Computed values

[HSE06 hybrid DFT] cubic perovskite CaSnO3 (space group Pm-3m): calculated direct gap Eg,dir = 4.568 eV
[GGA-PBEsol] tetragonal CaPt3Si (space group I4mm, tetragonal): incompressibility = 159 GPa
[r2SCAN meta-GGA] monoclinic GaAl5P5As (space group Cm, monoclinic), pressurized to 3 GPa: first-shell Al bond distance (max.) = 2.409 Å, volume strain εV = -3.159 %
[GGA-PBEsol] tetragonal NbVMo2 (space group P4/mmm, tetragonal): bulk resistivity × MFP, directional mean = 6.148 10⁻¹⁶ Ω m², ρλ figure of merit for basal-plane transport = 6.232 10⁻¹⁶ Ω m², out-of-plane (c-axis) ρλ product = 5.987 10⁻¹⁶ Ω m², ν_VRH = 0.340, longitudinal wave velocity of the polycrystalline aggregate = 6.150 km/s, isotropic aggregate VS = 3.030 km/s
[PET-OMat-S (machine-learned potential)] tetragonal HfNiSi2 (space group P4/nmm, tetragonal): atomic volume = 14.9 A^3/atom
[OFR2] rhombohedral MgLa2SnO6 (space group R-3, rhombohedral): E_f = -2.93 eV atom⁻¹
[PBEsol+SOC] MnBeZn2O4 (space group I-42m): total magnetic moment per atom = 0.62 μB per atom
[r2SCAN meta-GGA] rhombohedral Mg2CdZn2O5 (space group R-3m, rhombohedral), +1.5% uniaxial strain parallel to [1-100]: atomic volume = 10.3 A^3/atom
[GGA-PBEsol] triclinic TaTiW8 (space group P-1, triclinic): incompressibility = 288 GPa
[GGA-PBEsol] Hf2Nb2CN3 (space group Pmmm), on the lattice of Hf2Zr2CN3: density of states N(E) averaged over approximately EF ± 0.2 eV = 0.397 states/eV per atom
[WC] rhombohedral NaH (space group R3m, rhombohedral): calculated band gap = 2.92 eV
[HSE12s+SOC] tetragonal ZrIrPtZn (space group I-4m2, tetragonal): density of states N(E) averaged over approximately EF ± 0.2 eV = 0.256 states/eV per atom, average Fermi velocity = 8.475 10⁵ m/s
[HSE06 hybrid DFT] orthorhombic CdSnPAs (space group I212121, orthorhombic), (100) biaxial strain, ε = -1%: atomic volume = 26.6 A^3/atom
[HSE06 hybrid DFT] orthorhombic TaPt2 (space group Immm, orthorhombic): lowest Γ-point phonon frequency excluding acoustic modes (imaginary reported as negative) = 110.5 cm-1
[mBEEF] Pb4SnSTe4 (space group R-3m): E_f = -0.39 eV atom⁻¹
[vdW-DF3-opt1] tetragonal HgBeC4N4S4 (space group I-4, tetragonal): effective mass of electrons = 1.99 m_e